Computed values

Al3Cu2 (P-3m1), Cu excess of 0.2 at.% by PBEsol + dilute-defect thermodynamics (remark: the same calculation in r2SCAN missed its lab check on diffusion in compounds; a lower path may exist) -> effective activation energy at 300 °C of diffusion by the Cu vacancy, formation plus migration (in the basal plane) 1.80 eV, effective activation energy at 300 °C of diffusion by the Al antisite-vacancy pair, formation plus migration (in the basal plane) 2.32 eV, effective activation energy at 300 °C of diffusion by the Cu antisite-vacancy pair, formation plus migration (in the basal plane) 1.43 eV, effective activation energy at 300 °C of diffusion by the divacancy, formation plus migration (in the basal plane) 1.25 eV